{"formula": "reaction Rh(EtCp)(chd)* → Rh(chd)* + (EtCp)* on Rh(100)", "case": "chd: 1,3-cyclohexadiene", "xc": "optB88-vdW//rev-vdW-DF2", "remark": "the same calculation in rev-vdW-DF2 missed its lab check; the path may rise further; only an estimate, as no saddle converged", "activation barrier from the adsorbed reactant [eV]": 0.17, "energy of the transition state relative to the gas-phase reactant [eV]": -1.69}
{"formula": "surface reaction cyclo[C(CH3)CH2CH2CH2CH](ads) → cyclo[C(CH3)CH2CH2CHCH](ads) + H(ads) on Ir(100)", "xc": "rev-vdW-DF2", "remark": "this method missed its lab check", "activation barrier from the adsorbed reactant [eV]": 0.38, "energy of the transition state relative to the gas-phase reactant [eV]": -1.41}
{"formula": "reaction Ru(CH3)Cp(CO)2* → Ru(CH3)Cp(CO)* + CO* on Ru(0001) precovered with 10.1 O per nm²", "case": "1.59 nm² cell", "xc": "RPBE//rev-vdW-DF2", "remark": "the reactant is unbound in this method, so this means little", "activation barrier from the adsorbed reactant [eV]": 0.20}
{"formula": "reaction HfH(Cp)* → HfH* + (Cp)* on Hf/N-terminated HfN(100)", "xc": "r2SCAN+rVV10//rev-vdW-DF2", "remark": "the same calculation in rev-vdW-DF2 missed its lab check", "activation barrier from the adsorbed reactant [eV]": 1.98}
{"formula": "surface reaction HCO_ads → CO_ads + H_ads on RuAl(110), Al/Ru termination", "xc": "r2SCAN+rVV10//rev-vdW-DF2", "remark": "the same calculation in rev-vdW-DF2 missed its lab check; the slab's lower magnetic state isn't used", "activation barrier from the adsorbed reactant [eV]": 0.55}
{"formula": "surface reaction CH3OH(ads) → CH3(ads) + OH(ads) on CH2CHCH2-covered Mo(110) (2.7 CH2CHCH2 per nm²)", "case": "1.12 nm² cell", "xc": "r2SCAN+rVV10//rev-vdW-DF2", "remark": "the same calculation in rev-vdW-DF2 missed its lab check on clean surfaces' barriers; only an estimate, as no saddle converged", "activation barrier from the adsorbed reactant [eV]": 0.78, "reverse activation barrier from the separately adsorbed products [eV]": 2.71, "energy of the transition state less that on the clean surface, both relative to the gas [eV]": -0.16}
{"formula": "fragmentation of adsorbed Al(CH2CHCH2)Cl2 into AlCl2 and CH2CHCH2 adspecies on Al-terminated NiAl(100)", "xc": "optB88-vdW//rev-vdW-DF2", "remark": "the same calculation in rev-vdW-DF2 missed its lab check", "activation barrier from the adsorbed reactant [eV]": 0.14, "energy of the transition state relative to the gas-phase reactant [eV]": -3.19}